r2SCAN run on ordered Ga0.5Al0.5P (Pmc2_1, orthorhombic), (010) face finished: surface energy σ = 0.76 J m⁻²
r2SCAN+rVV10 run on HgF2·H2O (P4/nmm, tetragonal) finished: formation enthalpy = -1.33 eV/atom
HSE06 with spin-orbit coupling run on Be2PoTe (P3m1, trigonal) finished: HSE06 direct–fundamental gap difference including SOC = 0.23 eV, SOC-induced band gap narrowing (HSE06) = 0.75 eV
the study of doping limits (r2SCAN+rVV10, against HSE06's band edges) run on AlBr6Ir (C2, monoclinic) finished: Fermi-level limit for hole doping, measured upward from the top of the valence band = -1.07 eV, n-type doping limit below the conduction band minimum = 0.68 eV
r2SCAN run on O2PbY2 (I4/mmm, tetragonal), (101) face finished: surface energy σ = 0.87 J m⁻²
r2SCAN run on LaPd2 (Cmcm, orthorhombic) finished: magnetic moment = 0.00 μB per atom
r2SCAN run on AsSc3Se2 (Immm, orthorhombic) finished: elongation of the Wulff polyhedron = 1, equilibrium crystal shape (ECS) flatness = 1.01, ⟨γ⟩_Wulff = 0.61 J m⁻², formation energy ΔE_f for a 5 nm crystallite = -1.671 eV/atom, sphericity of the Wulff shape = 0.82
r2SCAN+rVV10 run on CdTe4Tl2 (I-4, tetragonal) finished: average volume per atom = 35.9 A^3/atom
r2SCAN run on Al2Ge2O7 (P-1, triclinic) finished: compression modulus = 236 GPa
HSE06 run on AsPd6S (Pmc2_1, orthorhombic) finished: magnetic moment = 0.00 μB per atom
r2SCAN run on Al2FeOsTa2 (C2/m, monoclinic), (010) face finished: surface energy σ = 2.65 J m⁻²
r2SCAN run on Ru2ScW (Fm-3m, cubic), (111) face finished: work function Φ = 3.26 eV
r2SCAN run on ordered OsGa0.5Al1.5 (Amm2, orthorhombic), (113) face (remark: may be polar) finished: surface energy σ = 2.25 J m⁻²
band alignment (HSE06, as a correction to r2SCAN+rVV10) run on Be3Zn5As4I4 (P1), (011) surface, against: water finished: height of the HSE06 conduction band edge above the water reduction level at pH 7 = 1.29 eV, band-edge overpotential for oxygen evolution χ(O₂) at pH 7 (HSE06) = 0.49 eV, min(HER margin, OER margin) at pH = 7 (HSE06, most stable surface) = 0.49 eV
r2SCAN run on CaCu15Ga15Te32Zn (P1, triclinic) finished: G = 25 GPa, Young modulus = 64 GPa
HSE06 run on Gd3O6Y (R-3, rhombohedral) finished: calculated direct gap E_g^dir = 5.52 eV, calculated E_g (with SOC) = 5.51 eV
r2SCAN run on N40Ti33 (P-1, triclinic) finished: G = 178 GPa, Young modulus = 433 GPa
r2SCAN run on cobalt(II) pyrovanadate (P2_1/c, monoclinic) finished: G = 52 GPa, Young modulus = 135 GPa
r2SCAN run on La3YMg2Te2Se6 (P21/c) finished: formation enthalpy = -1.90 eV/atom
r2SCAN run on Co3Sb (Cmcm, orthorhombic) finished: magnetic moment = 1.32 μB per atom
r2SCAN+D4 run on GaGe2Si15Te2 (Cmc21), (010) surface finished: surface energy σ = 1.47 J m⁻²
an optimally tuned hybrid (PBE-based) run on Na3BiO4 (P2/c) finished: tuned percentage of short-range HF exchange = 24.0 %, spread Ω of the Wannier function used in the optimal tuning = 0.92 Å²
a learned potential, on slabs that it relaxed and DFT didn't run on CuLi2SbSe4 (I-42m, tetragonal) finished: area-weighted surface energy of the Wulff shape (MLIP-relaxed slabs, no DFT relaxation) = 0.43 J m⁻², surface area share of the dominant form in the equilibrium morphology (slabs relaxed by ML potential, not DFT) = 76 %, Wulff shape flatness (MLIP-relaxed slabs, no DFT relaxation) = 1, Wulff shape elongation (MLIP-relaxed slabs, no DFT relaxation) = 1.19, Wulff shape sphericity (MLIP-relaxed slabs, no DFT relaxation) = 0.91
r2SCAN run on Zn2AlSiPSe4 (C222) finished: calculated electronic band gap = 2.22 eV
HSE06 (on a learned potential's structures, which DFT didn't relax again where its forces were small, with any size correction from that potential's own relaxations, and in HSE06's lattice) run on 4H-carborundum (P6_3mc, hexagonal), ion: Cu, by: interstitial, directions: 1 (remark: here with no correction for the supercell's size) finished: lowest barrier to long-range interstitial Cu migration with the HSE06 hybrid functional = 1.67 eV
r2SCAN run on Au14In3LiZn10 (R3, rhombohedral) finished: G = 22 GPa, Young modulus = 60 GPa
r2SCAN run on CsCu3O4 (Cmmm, orthorhombic), (001) face finished: surface energy σ = 0.23 J m⁻²
r2SCAN+U, scaled to measurement run on F6HfMg (R-3, rhombohedral) finished: photoluminescence (PL) emission energy of divalent manganese from r2SCAN with a Hubbard U correction = 2.13 eV
r2SCAN run on CdInLiSe4Sr (I-4, tetragonal) finished: magnetic moment = 0.00 μB per atom
HSE06 run on half-Heusler AsIrZr finished: calculated direct gap E_g^dir = 1.07 eV, calculated E_g (with SOC) = 0.88 eV
r2SCAN+rVV10 run on I2Sb2V (P-3m1, trigonal), (10-15) face finished: surface energy σ = 0.40 J m⁻²
r2SCAN run on IrRu2W (Cmcm, orthorhombic), (010) face finished: surface energy σ = 3.08 J m⁻²